Computed values

PET-OMat-S (machine-learned potential) run on AlHf4C2Te (P-6m2, hexagonal) finished: volume per atom = 17.3 Å³ per atom
PBEsol run on (001)-oriented AlCu2 surface (Cmcm, orthorhombic), 4.2 Å film finished: surface energy per unit area = 1.37 J/m2
HSE06 run on (110)-oriented W4VTa surface (P4/mmm, tetragonal), 6.7 Å film finished: electron work function = 4.93 eV
r2SCAN+SOC run on (10-10)-oriented AlRuZr surface (P-62m, hexagonal), 21.0 Å film finished: average DOS within approximately ±0.2 eV of the Fermi level = 0.645 states/eV per atom
HSE06 run on AlNbTiN (P-6m2, hexagonal) finished: average DOS within approximately ±0.4 eV of the Fermi level = 0.352 states/eV per atom
HSE06 run on (11-20)-oriented ZnCuNiY surface (R3m, rhombohedral), 6.2 Å film finished: average DOS within approximately ±0.2 eV of the Fermi level = 0.336 states/eV per atom
PBEsol run on Zr4NbC4 (I4/m), (001) surface, 9.3 Å film finished: electron work function = 3.59 eV
LDA run on CaGe2As2 (R-3m, rhombohedral) finished: average DOS within approximately ±0.2 eV of the Fermi level = 0.066 states/eV per atom
HSE06 run on SnSi3 (P1, triclinic), neutral vacancy on the Sn sublattice (site 2 of 2), 32-atom cell, Sn-rich (remark: doubtful: it includes the strain energy of another functional's geometry) finished: defect formation enthalpy ΔHf = 3.87 eV
HSE06 run on (101)-oriented RuCr2V3 surface (P4/mmm, tetragonal), 11.0 Å film finished: computed electronic band gap = 0.00 eV
GW (G0W0@r2SCAN) run on Ge2SeTe (Pmc2_1, orthorhombic), two-dimensional (2D) nanosheet, 3 layers (remark: doubtful: the cells may differ in a second way, such as a distortion that only some of them made, so their differences needn't come from the stated change) finished: computed electronic band gap = 0.60 eV
HSE06 run on RuMo2Se4 (P-1, triclinic), S dopant on a Se site (site 4 of 4), 1 in 16 finished: cell length a = 6.630 angstrom, unit-cell edge length b = 6.674 angstrom, unit cell dimension c = 6.793 angstrom, mean distance between the dopant and its 4 nearest neighbours = 2.449 angstrom, volumetric strain based on volume per atom = -0.781 %
HISS run on CuAl, (010)-oriented film, about 8 Å thick (on the ordered crystal's own axes), with Sn for the outermost Al finished: computed electronic band gap = 0.00 eV
PBEsol run on W5Nb3 (Im-3m, cubic) finished: average DOS within approximately ±0.4 eV of the Fermi level = 0.517 states/eV per atom
r2SCAN run on VAg2LiS3Se (Cm, monoclinic) (remark: doubtful) finished: conduction-band effective mass = 4.33 m_0
r2SCAN run on CuYMg (P-62m, hexagonal) finished: E_form = -0.22 eV/atom